DFT (LDA) gives Ti2WAl in P4/mmm a density of states within about 0.2 eV of the Fermi level of 0.620 states/eV per atom and a mean Fermi velocity of 3.812 10⁵ m/s.
hybrid DFT (HSE06) predicts that the (101) surface of Nb5S4 in I4/m (9.3 Å film) has a density of states within about 0.2 eV of the Fermi level of 0.402 states/eV per atom.
DFT (r2SCAN) gives a (010)-oriented surface of Sc5HfZn6 in Cmmm (14.0 Å thick film) a density of states within about 0.2 eV of the Fermi level of 0.988 states/eV per atom.
DFT (r2SCAN) predicts that the (110) surface of Ru2Rh2NiAl5 in P4mm (6.3 Å film) has a density of states within about 0.2 eV of the Fermi level of 0.471 states/eV per atom.